Calculated properties

Within rev-vdW-DF2, a bismuth atom occupying a tellurium lattice site (next to 2 Mo and 1 V) in Mo3VS2Te6 (Pmm2, no. 25) (16.7% Bi-doped) (remark: doubtful: the average over energy may be far from the value at the Fermi level itself, and can even change the other way) is found to have a density of states within about 0.4 eV of the Fermi level of 0.387 states/eV per atom. Within PW91, WMo3N4 (P-6m2) is found to have a density of states within about 0.4 eV of the Fermi level of 0.410 states/eV per atom. ZrPtSe3Te (P3m1) was studied in DFT-PBEsol, where its density of states within about 0.4 eV of the Fermi level equals 0.247 states/eV per atom. Within DFT-r2SCAN, TiWMoC2 (R3m, no. 160) is found to have a density of states within about 0.4 eV of the Fermi level of 0.564 states/eV per atom. WMo3SeTe7 (Pm) was studied in PBE+D3(BJ), where its density of states within about 0.4 eV of the Fermi level equals 0.348 states/eV per atom. Si substituting for As in ThCr2Si2-type BaRu2As2 (I4/mmm) (1 in 10) was studied in DFT-PBE, where its density of states within about 0.4 eV of the Fermi level equals 0.409 states/eV per atom. orthorhombic TiNiSi (Pnma, no. 62) was studied in DFT (LDA), where its density of states within about 0.4 eV of the Fermi level equals 0.567 states/eV per atom. MgIrAl2 (Fm-3m, no. 225) was studied in RPBE, where its density of states within about 0.4 eV of the Fermi level equals 0.239 states/eV per atom. Within DFT-r2SCAN, La2FeCoSi2 (P-4m2, no. 115) is found to have a density of states within about 0.4 eV of the Fermi level of 0.507 states/eV per atom. An antimony atom occupying a silicon lattice site in ordered IrSi0.25Ge0.75 (R3, no. 146) (1 out of 4) was studied in DFT-PBEsol (remark: doubtful: the average over energy may be far from the value at the Fermi level itself, and can even change the other way), where its density of states within about 0.4 eV of the Fermi level equals 0.247 states/eV per atom. Within DFT (LDA), a chlorine atom occupying an oxygen lattice site (next to 1 Nb and 1 Ti) in Ba2TiNbO6 (P4/mmm, no. 123) (16.7% Cl-doped) is found to have a density of states within about 0.4 eV of the Fermi level of 0.339 states/eV per atom. Within DFT-PBE, hafnium on a lattice site in fcc scandium (1 out of 27) is found to have a density of states within about 0.4 eV of the Fermi level of 1.844 states/eV per atom. Within PBE+D3(BJ), a neutral selenium vacancy (next to 3 V) in VNbSe4 (P-6m2, no. 187) (24 atoms per supercell) is found to have a density of states within about 0.4 eV of the Fermi level of 0.630 states/eV per atom. TiTaW (Imma, no. 74) was studied in DFT-PBEsol, where its density of states within about 0.4 eV of the Fermi level equals 0.782 states/eV per atom. A zinc atom occupying an aluminum lattice site (next to 9 Al and 3 Nb) in NbMoAl10 (R-3, no. 148) (2.5% Zn-doped) was studied in DFT-r2SCAN, where its density of states within about 0.4 eV of the Fermi level equals 0.241 states/eV per atom. ordered Hf0.5Zr0.5CuSi2 (P4mm, no. 99) was studied in DFT-PBE, where its density of states within about 0.4 eV of the Fermi level equals 0.344 states/eV per atom. γ-titanium aluminide was studied in DFT-r2SCAN, where its density of states within about 0.4 eV of the Fermi level equals 0.796 states/eV per atom, its Drude plasma energy (mean over directions) equals 5.011 eV, its Drude plasma energy (in the basal plane) equals 5.198 eV, its Drude plasma energy (along c) equals 4.613 eV, its resistivity times mean free path, ρλ (mean over directions) equals 9.117 10⁻¹⁶ Ω m² and its resistivity times mean free path, ρλ (in the basal plane) equals 8.480 10⁻¹⁶ Ω m². An aluminum atom occupying a silicon lattice site (next to 2 Co and 2 Ni) in Co3NiSi8 (P-1, no. 2) (1 out of 24) was studied in DFT (LDA), where its density of states within about 0.4 eV of the Fermi level equals 0.297 states/eV per atom. Within rev-vdW-DF2, a bromine atom occupying a sulfur lattice site (next to 1 Mo and 2 Ta) in TaMo2ReS8 (Pmm2, no. 25) (1 out of 16) is found to have a density of states within about 0.4 eV of the Fermi level of 0.313 states/eV per atom. Within DFT-PBE, NiRu (P4/mmm) is found to have a density of states within about 0.4 eV of the Fermi level of 1.456 states/eV per atom and an energy of mixing from Ni and Ru in the Fm-3m structure of 109.5 meV/atom. A neutral carbon self-interstitial in Hf2NbCN2 (P3m1, no. 156) (24 atoms per supercell) was studied in DFT-r2SCAN, where its density of states within about 0.4 eV of the Fermi level equals 0.274 states/eV per atom. Within r2SCAN+rVV10+SOC, a bromine atom occupying a tellurium lattice site in SnSiTe (P4/nmm, no. 129) (1 out of 8) is found to have a density of states within about 0.4 eV of the Fermi level of 0.360 states/eV per atom. A neutral lanthanum antisite on the yttrium site (next to 12 Al, 2 La and 2 Y) in LaY3Al8 (P-4m2, no. 115) (24 atoms per supercell) was studied in MS2, where its density of states within about 0.4 eV of the Fermi level equals 0.491 states/eV per atom. Within DFT-PBE, Bi substituting for Sn (site 2 of 2) in Li2Sn5 (P4/mbm) (10% Bi) (remark: doubtful) is found to have a density of states within about 0.4 eV of the Fermi level of 0.324 states/eV per atom.